DFT (r2SCAN) run on O6Pb2RuSr [P21/c], (001) facet, 16.6 Å film finished: total magnetic moment per atom = 0.20 Bohr magnetons per atom
HSE06+SOC run on AmCl3 [P63/m], (0001) surface, 4.1 Å film finished: total magnetic moment per atom = 1.35 Bohr magnetons per atom